Simulation summary

With r²SCAN, we obtain for MoO$_{6}$PbRa$_{2}$ [No. 87] a ΔE$_{f}$ of -2.38 eV/atom.
Calculations on Ni2GeSi [P21/m] with r²SCAN yield a ΔE$_{f}$ of -0.36 eV/atom.